formula; symmetry; method; volume-normalized absorption cross section of a small nanosphere in water (400–700 nm) [μm²/μm³]; volume-normalized absorption cross section of a small nanosphere in water (700–1350 nm) [μm²/μm³]
monoclinic Ba2AlSn3; Cm; r²SCAN; 11; 4.7
YPtIn4; Cmcm; r²SCAN; 12; 4.0
Ru2SnP; Pmmn; r²SCAN; 13; 6.2
tetragonal MnZn2Ga; P4/mmm; r²SCAN; 18; 5.1
rhombohedral Sc4GaAl3; R-3m; r²SCAN; 14; 3.0
hexagonal Hf6Sn2Si; P-62m; r²SCAN; 16; 4.2
tetragonal HfPt2Cu; P4/mmm; r²SCAN; 12; 6.0
Ca2In5Sn; Pbam; r²SCAN; 10; 1.9
monoclinic Sr2Mg6Al; C2/m; r²SCAN; 18; 3.6
rhombohedral MgHf3Zr4N8; R-3m; r²SCAN; 53; 2.2
monoclinic YZn2Al3; C2/m; r²SCAN; 9.0; 3.1
rhombohedral Hf2PdZn16; R3m; r²SCAN; 11; 5.2
SrGaAl3; I4mm; r²SCAN; 9.5; 5.2
hexagonal Gd2CI; P63/mmc; r²SCAN; 10; 9.6
tetragonal LaMg6Ge2; P4/mmm; r²SCAN; 12; 3.8
hexagonal Pd6BeSb2; P-62m; r²SCAN; 16; 5.5
tetragonal TaCu4Au5; P4/mmm; r²SCAN; 24; 2.3
orthorhombic Dy3Tl5; Cmcm; r²SCAN; 15; 4.2
monoclinic Sr3AlGe3; C2/m; r²SCAN; 12; 5.2
tetragonal Zr2MoGa; P4/mmm; r²SCAN; 9.2; 4.7
tetragonal SrIrCuGe2; I-4m2; r²SCAN; 21; 8.8
monoclinic Th2CoNi; P21/m; r²SCAN; 12; 4.1
rhombohedral Sc2Zn15Ga2; R-3m; r²SCAN; 7.9; 3.7
orthorhombic Sr6RhIr; Amm2; r2SCAN+rVV10; 29; 8.1